First-principles data

## gas-phase dissociation SiMe3(NEtMe) → SiMe3 + NEtMe
r2SCAN-D4//ωB97X-D3(BJ) results
remark: not checked against measurements
bond dissociation energy at 0 K: 3.66 eV

## gas-phase dissociation AlMe(OH)2 → Al(OH)2 + CH3
ωB97M-V//ωB97X-D3(BJ) results
remark: not checked against measurements
bond dissociation energy at 0 K: 3.70 eV

## splitting of a free AsOF molecule into neutral AsF and O fragments
CCSD(T)//ωB97X-D3(BJ) results
remark: not checked against measurements
bond dissociation energy at 0 K: 5.57 eV

## gas-phase dissociation SiMe2Ph → SiMePh + CH3
r2SCAN-D4//ωB97X-D3(BJ) results
remark: not checked against measurements
bond dissociation energy at 0 K: 2.77 eV

## gas-phase dissociation RuCp(CO) → RuCp + CO
PBE0-D3(BJ)//ωB97X-D3(BJ) results
remark: not checked against measurements
bond dissociation energy at 0 K: 2.51 eV

## splitting of a free PtO3 molecule into neutral PtO2 and O fragments
CCSD(T)//ωB97X-D3(BJ) results
remark: not checked against measurements; some of this molecule's thresholds have a large triples correction
bond dissociation energy at 0 K: 2.03 eV

## bond scission in a free InH(NH3) molecule to form InH and NH3
B2GP-PLYP-D3(BJ)//ωB97X-D3(BJ) results
remark: not checked against measurements
bond dissociation energy at 0 K: 0.37 eV

## bond scission in a free GeH2(C2H4) molecule to form GeH2 and C2H4
r2SCAN-D4//ωB97X-D3(BJ) results
remark: not checked against measurements
bond dissociation energy at 0 K: 1.01 eV

## gas-phase dissociation BF3(thf) → BF3 + THF, thf: tetrahydrofuran
ωB97M-V//ωB97X-D3(BJ) results
remark: not checked against measurements
bond dissociation energy at 0 K: 0.73 eV

## splitting of a free HCOF molecule into neutral HCO and F fragments
B2GP-PLYP-D3(BJ)//ωB97X-D3(BJ) results
remark: not checked against measurements
bond dissociation energy at 0 K: 5.05 eV

## gas-phase dissociation CrO2H(OiPr) → CrO2H + OiPr
ωB97M-V//ωB97X-D3(BJ) results
remark: not checked against measurements; the double hybrid and the other functionals disagree
bond dissociation energy at 0 K: 3.52 eV

## gas-phase dissociation AlMeEt → AlMe + C2H5
ωB97M-V//ωB97X-D3(BJ) results
remark: not checked against measurements
bond dissociation energy at 0 K: 1.52 eV

## the gas-phase dissociation SiI4 → SiI3 + I
r2SCAN-D4//ωB97X-D3(BJ) results
remark: not checked against measurements
bond dissociation energy at 0 K: 2.65 eV

## splitting of a free AlF3(C2H4) molecule into neutral AlF2(C2H4) and F fragments
B2GP-PLYP-D3(BJ)//ωB97X-D3(BJ) results
remark: not checked against measurements
bond dissociation energy at 0 K: 6.24 eV

## gas-phase dissociation SeH(OtBu) → SeH + OtBu
PBE0-D3(BJ)//ωB97X-D3(BJ) results
remark: not checked against measurements
bond dissociation energy at 0 K: 2.11 eV

## (CF3)2CCH + H dissociation channel of the isolated (CF3)2C=CH2 molecule, parent molecule: hexafluoroisobutene
ωB97M-V//ωB97X-D3(BJ) results
remark: not checked against measurements
bond dissociation energy at 0 K: 4.88 eV

## bond scission in a free SnCl3(O2CH) molecule to form SnCl3 and O2CH
r2SCAN-D4//ωB97X-D3(BJ) results
remark: not checked against measurements
bond dissociation energy at 0 K: 3.28 eV

## splitting of a free CO2 molecule into neutral CO and O fragments
CCSD(T)//ωB97X-D3(BJ) results
remark: not checked against measurements
bond dissociation energy at 0 K: 5.35 eV

## splitting of a free CuFCl molecule into neutral CuF and Cl fragments
CCSD(T)//ωB97X-D3(BJ) results
remark: not checked against measurements
bond dissociation energy at 0 K: 2.84 eV

## gas-phase dissociation InMe2(OH2) → InMe(OH2) + CH3
CCSD(T)//ωB97X-D3(BJ) results
remark: not checked against measurements
bond dissociation energy at 0 K: 1.10 eV

## gas-phase dissociation nPrOH → nPr + OH, parent molecule: 1-propanol
r2SCAN-D4//ωB97X-D3(BJ) results
remark: not checked against measurements
bond dissociation energy at 0 K: 3.69 eV

## gas-phase dissociation Ir(Me-amd)(CO)2 → Ir(Me-amd)(CO) + CO, Me-amd: N,N'-dimethylacetamidinato
ωB97M-V//ωB97X-D3(BJ) results
remark: not checked against measurements
bond dissociation energy at 0 K: 2.70 eV

## gas-phase dissociation Ge(CH2tBu)Cl3 → GeCl3 + CH2tBu
B2GP-PLYP-D3(BJ)//ωB97X-D3(BJ) results
remark: not checked against measurements
bond dissociation energy at 0 K: 3.31 eV

## gas-phase dissociation SiH3(OPh) → SiH2(OPh) + H
ωB97M-V//ωB97X-D3(BJ) results
remark: not checked against measurements
bond dissociation energy at 0 K: 3.96 eV

## gas-phase dissociation CuCp(PMe3) → CuCp + PMe3
PBE0-D3(BJ)//ωB97X-D3(BJ) results
remark: not checked against measurements
bond dissociation energy at 0 K: 2.31 eV

## gas-phase dissociation InMe2(NSi2H6) → InMe(NSi2H6) + CH3
B2GP-PLYP-D3(BJ)//ωB97X-D3(BJ) results
remark: not checked against measurements
bond dissociation energy at 0 K: 2.64 eV

## gas-phase dissociation SiH(NEt2) → Si(NEt2) + H
CCSD(T)//ωB97X-D3(BJ) results
remark: not checked against measurements
bond dissociation energy at 0 K: 3.23 eV

## gas-phase dissociation CF3CH=CF2 → CF2=CH + CF3, parent molecule: 1,1,3,3,3-pentafluoropropene
PBE0-D3(BJ)//ωB97X-D3(BJ) results
remark: not checked against measurements
bond dissociation energy at 0 K: 4.61 eV

## the gas-phase dissociation CuCp(NCMe) → CuCp + MeCN, NCMe: acetonitrile
B2GP-PLYP-D3(BJ)//ωB97X-D3(BJ) results
remark: not checked against measurements
bond dissociation energy at 0 K: 1.62 eV

## gas-phase dissociation SnMe3(CF3) → SnMe3 + CF3
ωB97M-V//ωB97X-D3(BJ) results
remark: not checked against measurements
bond dissociation energy at 0 K: 3.13 eV

## gas-phase dissociation SiMe2(OSiMe3)2 → SiMe2(OSiMe3) + OSiMe3, parent molecule: octamethyltrisiloxane
B2GP-PLYP-D3(BJ)//ωB97X-D3(BJ) results
remark: not checked against measurements
bond dissociation energy at 0 K: 6.11 eV

## splitting of a free GeH2Cl2 molecule into neutral GeHCl2 and H fragments
B2GP-PLYP-D3(BJ)//ωB97X-D3(BJ) results
remark: not checked against measurements
bond dissociation energy at 0 K: 3.35 eV